First-principles data

crystal & symmetry & case & functional & remark & substitution energy [eV] \\
\hline
LaRhSb2 & C2/m & substitutional palladium on the rhodium site (Pd_{Rh}), substituted fraction x = 1/8 & DFT-PBEsol & - & -0.07 \\
Ti2Pd2InSb & Fdd2 & substitutional germanium on the indium site (Ge_{In}), substituted fraction x = 1/4 & hybrid DFT (HSE06) & doubtful: it includes the strain energy of another functional's geometry & -0.07 \\
KTlTe2 & I4/mcm & substitutional arsenic on the tellurium site (As_{Te}), substituted fraction x = 1/16 & PET-OMat-S (machine-learned potential) & - & 1.50 \\
SrHf2N3 & C2/m & substitutional phosphorus on the nitrogen site (P_{N}) (4-fold site), substituted fraction x = 1/15 & PET-MAD-S 1.6 (machine-learned potential) & - & 2.64 \\
K3NaZn2Sn2 & Pm & substitutional cesium on the potassium site (Cs_{K}) (site 3 of 3), substituted fraction x = 1/12 & PET-OMat-S (machine-learned potential) & - & 0.13 \\
Hf3Zn3N & Fd-3m & substitutional platinum on the zinc site (Pt_{Zn}) (6-fold site), substituted fraction x = 1/12 & DFT-PBEsol & - & -1.60 \\
Ba2SH2 & P-3m1 & substitutional antimony on the sulfur site (Sb_{S}), substituted fraction x = 1/6 & DFT-PBEsol & - & 3.76 \\
Ca3Mg2Ga & C2/m & Al substituting for Ga, 1 in 6 & DFT (r2SCAN) & - & 0.54 \\